Simulation summary

one-shot HSE06 on r2SCAN+rVV10 orbitals and geometries predicts that an unsupported (011) nanosheet comprising 8 cationic layers of orthorhombic Pca21-HfO$_{2}$ (polar axis along c, under +1.5% biaxial strain, clean surfaces) (remark: this method missed its lab check; it may have no barrier to the lower form; only metastable; the k-mesh can miss a band edge) has an IE from the bulk valence band edge (P⁺ face) of 6.17 eV and an E$_{vac}$ − E$_{VBM}$(bulk) at the negative polar surface of 7.89 eV.